Crystal; Case; Method; Remark; net Bader charge per unit area of the lower Ru [e/nm²]; Total Bader net charge of the TiN divided by cross-sectional area [e/nm²]; Bader charge transfer per unit area, top Ru (positive when this Ru donates electrons) [e/nm²]
trilayer of hcp Ru(0001), an Ti-terminated B1 TiN(111) film 7 atomic planes thick, and hcp Ru(0001), listed bottom to top; written from the bottom layer up, lattice-matched with 9:7:9 surface cells, strains up to 1.6%, close-packed rows misoriented by 19° at the lower interface and 19° at the upper; r2SCAN; an idealized interface; -7.1; 14.3; -7.1